Computed values

Task: estimate the HSE06 result for Sn_Se point defect in suspended monolayer 2H-WSe2 (remark: such sites, shapes and spins missed their lab check).
Answer: total spin magnetization for charge state -1 1 μB, Sn–W bond length to the nearest neighbor (q = -1) 2.90 Å, Bader charge of Sn for the defect in charge state -1 0.28 e, total spin magnetization for charge state -2 0.0 μB, Sn–W bond length to the nearest neighbor (q = -2) 2.84 Å and Bader charge of Sn for the defect in charge state -2 0.15 e

Task: estimate the r²SCAN result for an O atom (bonded to 1 Ga and 3 Zn; 3.94 Å from the defect) at an O vacancy holding one H (charge +1; as H on metal; the missing O was bonded to 1 In, 1 Ga and 1 Zn; nearest metals Ga at 1.7 Å, Zn at 2.0 Å, In at 2.3 Å, Ga at 2.8 Å and Ga at 3.3 Å) in amorphous InGaZnO4 of low density (5.53 g/cm³) (remark: not checked against measurements; a learned potential made the glass; includes a lasting rearrangement of the glass; without the cell's charged background, about 0.2 eV higher per unit of positive charge; with the core hole its sign may differ).
Answer: O 1s binding energy shift in the initial-state approximation, relative to the O mean in the pristine film 0.16 eV and initial-state contribution to the O 1s binding energy shift, referenced to the same atom with no defect present 0.08 eV

Q: What does rev-vdW-DF2 give for *AlI4 → *AlI3 + *I on Al3Ta(110) (Al-terminated)?
A: The breaking Al-I bond distance at the TS is 3.80 Å, the imaginary frequency of the transition state (magnitude, rigid slab) is 11 1/cm, the net QTAIM charge on the adsorbate in the transition state is -1.52 e and the ΔZPE‡ (forward) is 0.00 eV.

Task: estimate the PBE0-D3(BJ)//ωB97X-D3(BJ) result for the gas-phase DEA reaction CH2FCH=CH2 + e⁻ → CH2FCCH2 + H⁻ (parent molecule: 3-fluoropropene) (remark: not checked against measurements).
Answer: thermochemical threshold at 0 K 3.89 eV

Q: What does HSE06 give for a vacancy of Si next to interstitial H in diamond cubic Si (Fd-3m) (net spin 0 μB at charge +1 and 1 μB at charge 0) (remark: such values missed their lab check)?
A: The energy released on relaxing charge state +1 from the equilibrium geometry of charge state 0 to its own is 0.15 eV, the dimensionless Huang–Rhys coupling constant S for the defect relaxing in charge state +1 from its charge 0 geometry is 7.6, the 1D effective phonon energy ħΩ, charge +1, +1/0 CCD is 19 meV, the energy released on relaxing charge state 0 from the equilibrium geometry of charge state +1 to its own is 0.16 eV, the dimensionless Huang–Rhys coupling constant S for the defect relaxing in charge state 0 from its charge +1 geometry is 7.7 and the 1D effective phonon energy ħΩ, charge 0, +1/0 CCD is 21 meV.

Q: What does r2SCAN+rVV10//rev-vdW-DF2 give for CH3NCNCH3 adsorbed on Si-terminated CoSi2(111) precovered with 5.4 Cl per nm² (1.12 nm² cell) (remark: the same calculation in rev-vdW-DF2 missed its lab check on clean surfaces; the surface itself rearranges; the layer has a lower arrangement that the search missed)?
A: The binding energy to the surface (negative if bound) is -3.94 eV and the adsorption energy penalty vs. the clean surface (positive = weaker binding) is -1.12 eV.

Q: What does ωB97X-D3(BJ) give for gaseous CuCp(OH2)⁺ (doublet, rearranged, cation of: aqua(cyclopentadienyl)copper)?
A: The Hirshfeld charge of the copper atom is 0.50 e and the Hirshfeld spin density on Cu is 0.14.

Q: What does DD-r2SCAN give for Hg on Si's site in alpha-quartz SiO2 (P3221) (net spin 1 μB at charge +1 and 0 μB at charge 0) (remark: it has rearranged away from the named sites; the same atoms are lower as another defect)?
A: The (1+/0) CTL above the VBM is 2.39 eV and the (1+/0) CTL below the CBM is 8.19 eV.

Task: estimate the harmonic transition-state theory on RPBE//rev-vdW-DF2 result for the reaction HCl* → Cl* + H* on Si-terminated tetragonal MoSi2(112) precovered with 8.1 Cl per nm² (1.24 nm² cell) (remark: the surface itself rearranges; the layer has a lower arrangement that the search missed; counts from the reactant's rearranged layer; the top may be too high, as its layer is in a higher form than the reactant's; may include a further rebuilding of the surface).
Answer: log10 kb (s⁻¹ per site, unit coverages) at 300 °C 2.9

Q: What does r2SCAN+rVV10 give for the reaction Ru(tmm)(CO)3 → Ru(tmm)(CO)3* (between the inhibitors; Ru(tmm)(CO)3 = tricarbonyl(trimethylenemethane)ruthenium) at a full inhibitor layer of benzaldehyde (bound by benzaldehyde → C7H5O* + ½ H2; 2.5 per nm²), less one molecule per cell, on bare ruthenium(0001) (surface cell area 1.57 nm²) (remark: not checked against measurements; the inhibitors move aside, over an unknown barrier)?
A: The final-state energy with products adsorbed, relative to reactants at infinite separation is -2.83 eV.

Q: What does r2SCAN+rVV10 give for the polar Pca2₁ phase of HfO2 with 12.5 cat.% Nb and N on 6.25% of anion sites (zero stress, single Hf28Nb4O60N4 SQS, homogeneous polarization switching via Pbcm, O ions crossing the cation planes)?
A: The volume per cation site at the transition state is 32.32 Å³ and the computed E_gap (at the transition state) is 3.06 eV.

Task: estimate the HSE06 on r2SCAN geometries result for an H atom (neighbours Zn at 1.63 Å (which has 3 O), Ga at 1.80 Å (4 O); nearest O at 2.51 and 2.52 Å) at interstitial H (charge -1; as H on metal; nearest metals Zn at 1.6 Å, Ga at 1.8 Å, Zn at 2.8 Å, Zn at 2.9 Å and Ga at 2.9 Å) in amorphous InGaZnO_x (In/Ga/Zn molar ratio 1/3/2) (remark: such values missed their lab check, which had only other elements; a learned potential made the glass; usually not the lowest form at this charge).
Answer: nuclear quadrupole coupling constant C_Q of ²H 0.069 MHz and EFG asymmetry parameter η 0.32

Q: What does optB88-vdW//rev-vdW-DF2 give for CH3N(C)CH2CNCH_ads on nickel (111) (remark: the same calculation in rev-vdW-DF2 missed its lab check)?
A: The E_f [CH4(g)/NH3(g)/H2(g) reference] is 6.44 eV.

Q: What does r2SCAN+rVV10 give for the reaction Si-N + NH3 → Si-NH2 + H-N of one molecule with one Si-N bond in amorphous Si3N4 (at one 1.8 Å bond picked for a low transition state, with the attacked Si bonded to 4 N, and the leaving N to 3 Si at angles of 114° and 115° to the bond, at the transition state) (remark: a learned potential made the glass; other bonds change too; the attacked bond doesn't fully break)?
A: The wavenumber of the imaginary mode with the remaining glass immobilised is 252 1/cm, the distance between the attacked Si and the leaving N is 1.95 Å, the r(Si_attacked–N_molecule) is 2.66 Å, the distance d(N–H) between the molecule's N and the H being transferred is 1.54 Å and the separation between the departing nitrogen and the hydrogen being transferred is 1.15 Å.

Task: estimate the PBEsol result for a 6-atom Pt cluster on Pt(111) (unreacted with the surface) (remark: the same calculation in r2SCAN+rVV10 missed its lab check; a larger cell may hold a lower, longer shape).
Answer: energy of the heaped or upright form less the flat-lying form 0.69 eV

Task: estimate the ωB97M-V/C-PCM//B3LYP-D4 result for the aqueous reaction H2O2 + Si2H6 → H2O + SiH3(OSiH3) (undissociated molecules at 1 mol/L in pure water, no explicit solvent) (remark: checked against only a few measurements).
Answer: reaction free energy at 25 °C -504.9 kJ/mol

Task: estimate the HSE06 (partly with r2SCAN force constants) + T-matrix and Boltzmann transport result for a boron dopant on a phosphorus site (B(P)) in cubic AlP (q = -2, n_def = 1 × 10²⁰ cm⁻³, no scattering by free carriers) (remark: the same calculation in r2SCAN missed its lab check on dopants that give free carriers; the defect's scattering is probably a little low).
Answer: average phonon-defect scattering rate at 1 THz due to force-constant changes only 0.010 ns⁻¹, average phonon-defect scattering rate at 1.5 THz due to force-constant changes only 0.074 ns⁻¹, average phonon-defect scattering rate at 2 THz due to force-constant changes only 0.27 ns⁻¹, average phonon-defect scattering rate at 3 THz due to force-constant changes only 2.3 ns⁻¹, average phonon-defect scattering rate at 4 THz due to force-constant changes only 13 ns⁻¹ and average phonon-defect scattering rate at 6 THz due to force-constant changes only 15 ns⁻¹

Task: estimate the r²SCAN result for CdTe (#216) ([110] tensile deformation with full transverse and shear relaxation).
Answer: volume change at 1% tensile strain 0.3 %, volume change at 2.5% tensile strain 0.8 %, volume change at 5% tensile strain 1.4 %, volume change at 7.5% tensile strain 1.8 %, volume change at 10% tensile strain 2.1 % and volume change at 12.5% tensile strain 2.2 %

Task: estimate the HSE06 (partly with r2SCAN force constants) + T-matrix and Boltzmann transport result for Na on C's site in C (Fd-3m) (neutral, 3 unpaired electrons) (remark: the same calculation in r2SCAN missed its lab check; leaves out scattering by the defect's spin or reorientation; from a small supercell, whose images affect the defect strongly; rough, as an atom is too loosely held to be harmonic).
Answer: defect concentration for a 10% reduction in lattice thermal conductivity at 300 K 1.7e+18 cm⁻³ and defect concentration for a 50% reduction in lattice thermal conductivity at 300 K 2.3e+19 cm⁻³

Q: What does RPBE//rev-vdW-DF2 give for breakdown of CCHCHCCCO already adsorbed on molybdenum (111) into CCHCHCC* and CO* (remark: not checked against measurements)?
A: The reaction energy E_rxn, non-interacting separate adsorbates is -0.24 eV.

Q: What does ωB97X-D3(BJ) give for gaseous NbF3⁺ (doublet, cation of: niobium trifluoride)?
A: The Nb–F distance (center to ligand) is 1.796 Å and the bond angle ∠(F–Nb–F) is 117 °.

Q: What does B3LYP-D4/C-PCM give for the first intermediate in the aqueous cleavage of the Si-O bond of Si(OSiH3)(OH)F-OSiH3 (a cluster model of SiO2) by acid hydrolysis with H3O⁺ (3 further explicit waters, etchant at 1 mol/L, associative path; at this point: adduct)?
A: The silicon–oxygen separation along the bond to the leaving group is 1.642 Å.

Task: estimate the scalar-relativistic LDA result for the isolated neutral Na–Al diatomic system (spin treatment: unrestricted, state: lowest found) (remark: unlike r2SCAN's).
Answer: N↑ − N↓ at 2.6 Å separation 0.00

Task: estimate the r2SCAN with spin–orbit coupling result for Cd2Lu (#191) (remark: not checked against measurements; the phonons aren't converged; the lattice has imaginary phonons at 295 K in one or more functionals).
Answer: ρλ along the a axis at constant λ 13.1 ×10⁻¹⁶ Ω m², c-axis ρ₀λ figure of merit in the constant-mean-free-path approximation 7.68 ×10⁻¹⁶ Ω m² and ρλ averaged over directions at constant λ 10.6 ×10⁻¹⁶ Ω m²